{"formula": "WCrO6", "case": "sheet, +3% biaxial strain in its plane", "xc": "PBEsol", "remark": "doubtful", "valence band maximum below the vacuum level [eV]": 9.03}